La2MgGeO6 in R-3 by r2SCAN+U, scaled to measurement => Mn²⁺ luminescence energy from r2SCAN+U 1.66 eV
Ca2BiO2(AsO4) in Cmc21 by r2SCAN+U, scaled to measurement => Mn²⁺ luminescence energy from r2SCAN+U 1.93 eV
Mg2ZnO3 (magnesium zinc oxide) in P-3m1 by r2SCAN+U, scaled to measurement => Mn²⁺ luminescence energy from r2SCAN+U 1.73 eV
ZnSO4 in F-43m by r2SCAN+U, scaled to measurement => Mn²⁺ luminescence energy from r2SCAN+U 2.70 eV